Calculated properties

r2SCAN+U+rVV10 gives TlCaVCl6 (P312) an E_VBM − E_VBM(opposite spin) of 0.29 eV and an E_CBM(opposite spin) − E_CBM of 1.20 eV.
r2SCAN+U predicts that Ac2Pu2O7 (Fd-3m) has an E_VBM − E_VBM(opposite spin) of 1.51 eV and an E_CBM(opposite spin) − E_CBM of 1.16 eV.
r2SCAN+U predicts that ZnNi2O4 (Cm) has an E_VBM − E_VBM(opposite spin) of 0.43 eV and an E_CBM(opposite spin) − E_CBM of 0.40 eV.
r2SCAN meta-GGA predicts that ScAlCr2S6 (R3) has an E_VBM − E_VBM(opposite spin) of 0.16 eV and an E_CBM(opposite spin) − E_CBM of 0.53 eV.
r2SCAN meta-GGA gives LaB12H12 (P31c) an E_VBM − E_VBM(opposite spin) of 5.53 eV and an E_CBM(opposite spin) − E_CBM of 0.21 eV.